First-principles data

We ran r2SCAN+U on MnInF5 (C2/c) and found that its Mn–F nearest-neighbor distance is 2.02 angstrom and its In–F nearest-neighbor distance is 2.04 angstrom.